Computed values

| crystal | case | method | remark | atoms-in-molecules (AIM) charge on the C undergoing attack [e] | Bader charge of the double bond's other C [e] | Bader charge q of the O from the incoming molecule [e] | partial charge (Bader) on the transferred H [e] |
|---|---|---|---|---|---|---|---|
| a-C:H with a hydrogen content of 36 at.% (simulation cell C$_{96}$H$_{54}$) | reaction C=C + H2O → C(OH)-CH of one molecule with one C=C bond, at one 1.37 Å bond picked for a low product, with the attacked C bonded to 1 H and 2 C, and the double bond's other C to 3 C at angles of 108° and 127° to the bond, with the molecule beside it, before it reacts | r²SCAN+rVV10 | the glass is a bond-switching model | 0.06 | -0.10 | -1.22 | 0.61 |